Simulation summary

Compound  System  Method  Remark  Segregation energy from the tenth atomic layer to the second atomic layer (negative if favourable) [eV]  Segregation energy from the tenth atomic layer to the fourth atomic layer (negative if favourable) [eV]  Segregation energy from the tenth atomic layer to the sixth atomic layer (negative if favourable) [eV]  Segregation energy from the tenth atomic layer to the eighth atomic layer (negative if favourable) [eV]
InP(001)-2×2:H  neutral Mg atom on In's site, one H on each dimer, 1.39 nm² cell  RPBE//r2SCAN+rVV10  r2SCAN+rVV10 missed its lab check; a carrier lies partly on the slab's underside  -0.27  -0.29  -0.08  -0.04
H-covered InP(001)-2×2  neutral Ge atom on In's site, one H on each dimer, 1.39 nm² cell  HSE06-D3(BJ)//r2SCAN+rVV10  r2SCAN+rVV10 missed its lab check  -0.44  -0.22  -0.05  -0.02